DFT results

Q: What does HISS give for a gold-on-hafnium substitution (Au_Hf) in monoclinic HfO₂ (P2₁/c, no. 14) (M_tot = 1 μ_B at q = -4, M_tot = 0 μ_B at q = -5) (remark: it has rearranged away from the named sites; one charge is never the lowest (negative U); an unsure charge correction; such barriers missed their lab check, and real ones can be far lower)?
A: The height of the crossing point above the initial-state minimum in the configuration coordinate diagram, electron capture at q = -4 is 0.00 eV and the electron capture barrier from Marcus theory (initial charge state -4) is 0.01 eV.